With r2SCAN on HSE06 geometries, we obtain for Al on Ge's site next to Ga on Ge's site in rutile GeO2 (P42/mnm) (charge -1, spin 1/2, about Cs symmetry, nucleus: Ge with 6 O at 1.83 to 1.95 Å, 1.95 Å from the atom with the most spin) a quadrupole coupling eQVzz/h of ⁷³Ge of 19.1 MHz and a net spin on the atom (in its Voronoi cell) of -0.008 electrons.